Crystal & Symmetry & System & Method & Calculated minimum direct energy gap [eV] & E_strained − E_unstrained [meV per atom] & Uniaxial stress (+ tensile, − compressive) [GPa] \\
\hline
Br3 Cl1 Rb4 & Pm3̄m, no. 221 & +2.4% uniaxial strain along [110] & HSE06 & 5.468 & 1.038 & 0.340 \\